At the PBEsol level, MnLiSb2 (P4/nmm, #129) (fixed MgMnSb2 cell) (remark: doubtful) shows an average DOS within approximately ±0.2 eV of the Fermi level of 0.613 states/eV per atom. At the MS2 level, CoFe2MnB2 (Cm, #8) (remark: doubtful: it includes the strain energy of another functional's geometry) shows a formation enthalpy of -0.23 eV per atom. At the PBEsol level, WVO5 (I4mm, #107) (fixed HfWO5 cell) shows a mean nearest-neighbour (NN) spacing of 1.904 Å and an average of the 5 shortest interatomic distances from the V site of 1.944 Å. At the PBE level, SnInPd2 (P4/mmm, #123) shows a Fermi velocity averaged over the Fermi surface of 8.402 10⁵ m/s.